{"formula": "clean GaAs(110)", "case": "reaction Mg(C5H5)2(g) → MgC5H5* + C5H5* (dissociative adsorption; MgC5H5 goes to the As atom and C5H5 to the Ga atom) at two bonded surface atoms (bare Ga and bare As), 1.35 nm² cell", "xc": "rev-vdW-DF2//r²SCAN+rVV10", "remark": "r2SCAN+rVV10 missed its lab check on barriers; the saddle covers only part of the step", "activation barrier (from the adsorbed state) [eV]": 0.59, "transition-state energy (relative to the separated reactants) [eV]": -0.07, "reverse barrier [eV]": 0.48, "overall barrier (largest rise from any state to a later one) [eV]": 0.59}
{"formula": "*Mo(NH2)F4 → *MoF4 + *NH2 on β-Mo2N(001) (Mo/N-terminated)", "xc": "r²SCAN+rVV10//rev-vdW-DF2", "remark": "the same calculation in rev-vdW-DF2 missed its lab check; may include the slab's own magnetism; the program warned about an electronic state", "activation barrier from the adsorbed reactant [eV]": 1.06}